DFT results

(2×1)-reconstructed silicon (100) surface with one chlorine atom bonded to each dimer atom, one impact of a neutral 25 eV Ar atom, incident along the normal, aimed at a point 0.1 Å from the highest Si atom, on a line that passes 0.75 Å from Cl 1.9 Å above the top and 0.10 Å from Si at the top, slab at 0 K, depths below the host's highest atom, negative above it by r2SCAN molecular dynamics (remark: one trajectory, not a mean) -> instantaneous penetration depth of the projectile at 1.2 fs -5.51 Å, instantaneous penetration depth of the projectile at 7.1 fs -4.86 Å, instantaneous penetration depth of the projectile at 13 fs -4.21 Å, instantaneous penetration depth of the projectile at 19.3 fs -3.57 Å, instantaneous penetration depth of the projectile at 23.8 fs -3.20 Å, instantaneous penetration depth of the projectile at 29.6 fs -2.89 Å